With DFT-PBEsol, we obtain for wurtzite GaN a static dielectric constant κ of 10.4. As measured, GaN (P63mc) has a static permittivity of 10 (300 K).
With DFT (LDA), we obtain for Ge4NbTi (space group F222) (at 20 GPa) a density of electronic states g(E) within roughly 0.2 eV on either side of the Fermi level of 0.273 states/eV per atom.
Calculations on a sheet of SnSb2Te4 (-1% biaxial strain in its plane) with HSE06@PBE yield an ionization potential of 4.60 eV.
With DFT-PBE, we obtain for CuTi (space group Cmcm) (remark: doubtful) an average Fermi velocity of 2.487 10⁵ m/s.